Crystal & Symmetry & Functional & Volume [Å³/atom] \\
\hline
MnNiAgGe & #216 & AM05 & 14 \\
cubic antiperovskite lithium oxychloride & - & GGA-PBE & 12 \\